1. a-In-Ga-O (cation ratio In:Ga = 1:5), O atom (bonded to 3 Ga; 3.57 Å from the defect) at interstitial H (charge -1; as H on metal; nearest metals Ga at 1.6 Å, Ga at 2.3 Å, Ga at 2.4 Å, Ga at 2.8 Å and Ga at 3.0 Å): DFT-r2SCAN (remark: not checked against measurements; a learned potential made the glass; usually not the lowest form at this charge; without the cell's charged background, about 0.2 eV higher per unit of positive charge; with the core hole its sign may differ) initial-state O 1s core-level binding energy shift relative to the O average in the defect-free film 0.38 eV, O 1s binding energy shift in the initial-state approximation, relative to the same atom without the defect -0.07 eV
2. a-In-Ga-O (cation ratio In:Ga = 2:1), O atom (bonded to 3 In and 1 Ga; 3.65 Å from the defect) at an O vacancy holding one H (charge +1; as H on metal; the missing O was bonded to 4 In; nearest metals In at 2.0 Å, In at 2.3 Å, In at 2.4 Å, In at 2.5 Å and In at 3.3 Å): DFT-r2SCAN (remark: not checked against measurements; a learned potential made the glass; includes a lasting rearrangement of the glass; without the cell's charged background, about 0.2 eV higher per unit of positive charge; with the core hole its sign may differ) initial-state O 1s core-level binding energy shift relative to the O average in the defect-free film 0.05 eV, O 1s binding energy shift in the initial-state approximation, relative to the same atom without the defect 0.01 eV
3. a-InGaZnO4 cooled at a rate of 3 × 10¹² K/s, O atom (bonded to 1 In, 1 Ga and 2 Zn; 3.75 Å from the defect) at interstitial H (charge -1; as H on metal; nearest metals In at 1.8 Å, Zn at 2.5 Å, Ga at 2.9 Å, In at 3.1 Å and Ga at 3.1 Å): DFT-r2SCAN (remark: not checked against measurements; a learned potential made the glass; usually not the lowest form at this charge; includes a lasting rearrangement of the glass; without the cell's charged background, about 0.2 eV higher per unit of positive charge; with the core hole its sign may differ) initial-state O 1s core-level binding energy shift relative to the O average in the defect-free film 0.39 eV, O 1s binding energy shift in the initial-state approximation, relative to the same atom without the defect 0.04 eV
4. a-Ga-Zn-O (cation ratio Ga:Zn = 2:1), O atom (bonded to 3 Ga; 2.63 Å from the defect) at an O vacancy holding two H (charge +2; as one H on metal and a hydroxyl; the missing O was bonded to 2 Ga and 1 Zn; nearest metals Zn at 1.7 Å, Ga at 1.8 Å, Ga at 3.1 Å, Ga at 3.3 Å and Ga at 3.3 Å): DFT-r2SCAN (remark: not checked against measurements; a learned potential made the glass; includes a lasting rearrangement of the glass; without the cell's charged background, about 0.2 eV higher per unit of positive charge; with the core hole its sign may differ) initial-state O 1s core-level binding energy shift relative to the O average in the defect-free film -0.33 eV, O 1s binding energy shift in the initial-state approximation, relative to the same atom without the defect 0.08 eV
5. a-In–Ga–Zn–O with cation ratio In:Ga:Zn = 2:3:1, O atom (bonded to 2 Ga and 1 Zn; 3.78 Å from the defect) at an O vacancy with one H 2.6 Å away (charge -1; as H on metal; the missing O was bonded to 3 In; the metals nearest to the vacant site are In at 1.5 Å, In at 2.0 Å, In at 2.3 Å, Ga at 3.1 Å and Zn at 3.2 Å): DFT-r2SCAN (remark: not checked against measurements; a learned potential made the glass; metals trap two of the electrons, and in HSE06 such forms are almost never as stable as charge +1; without the cell's charged background, about 0.2 eV higher per unit of positive charge; with the core hole its sign may differ) initial-state O 1s core-level binding energy shift relative to the O average in the defect-free film -0.36 eV, O 1s binding energy shift in the initial-state approximation, relative to the same atom without the defect -0.19 eV
6. a-In-Zn-O (cation ratio In:Zn = 1:3), O atom (bonded to 1 In and 4 Zn; 2.66 Å from the defect) at an O vacancy holding one H (charge -1; as H on metal; the missing O was bonded to 1 In and 3 Zn; nearest metals Zn at 1.9 Å, Zn at 2.1 Å, Zn at 2.1 Å, In at 2.2 Å and Zn at 3.1 Å): DFT-r2SCAN (remark: not checked against measurements; a learned potential made the glass; it may ionize in a larger cell; metals trap two of the electrons, and in HSE06 such forms are almost never as stable as charge +1; without the cell's charged background, about 0.2 eV higher per unit of positive charge; with the core hole its sign may differ) initial-state O 1s core-level binding energy shift relative to the O average in the defect-free film 0.37 eV, O 1s binding energy shift in the initial-state approximation, relative to the same atom without the defect 0.04 eV
7. amorphous Ga2O3, O atom (bonded to 3 Ga; 3.28 Å from the defect) at interstitial H (charge -1; as a hydroxyl; nearest metals Ga at 2.5 Å, Ga at 2.6 Å, Ga at 3.1 Å, Ga at 3.1 Å and Ga at 3.2 Å): DFT-r2SCAN (remark: not checked against measurements; a learned potential made the glass; metals trap two of the electrons; includes a lasting rearrangement of the glass; without the cell's charged background, about 0.2 eV higher per unit of positive charge; with the core hole its sign may differ) initial-state O 1s core-level binding energy shift relative to the O average in the defect-free film -0.21 eV, O 1s binding energy shift in the initial-state approximation, relative to the same atom without the defect -0.77 eV
8. a-In–Ga–Zn–O with cation ratio In:Ga:Zn = 2:1:2, O atom (bonded to 1 In and 2 Zn; to 1 In and 3 Zn without the defect; 3.13 Å from the defect) at an O vacancy (charge 0; the missing O was bonded to 1 Ga and 3 Zn; nearest metals Zn at 1.2 Å, Ga at 1.9 Å, Zn at 2.3 Å, Zn at 2.6 Å and Zn at 3.6 Å): DFT-r2SCAN (remark: not checked against measurements; a learned potential made the glass; with the core hole its sign may differ) initial-state O 1s core-level binding energy shift relative to the O average in the defect-free film 0.15 eV, O 1s binding energy shift in the initial-state approximation, relative to the same atom without the defect -0.02 eV